Computed values

[HISS] HfCu2In, (110) film, about 9 Å thick, with Co for the outermost Cu (remark: doubtful: the result may owe much to the strain of another method's geometry): total magnetic moment per atom = 0.30 μ_B/atom